{"compound": "tetragonal Ga4PdMn", "space_group": "P42/mmc", "system": "transition: Néel", "method": "PBE force theorem, Monte Carlo", "Néel temperature by the force theorem [K]": 335}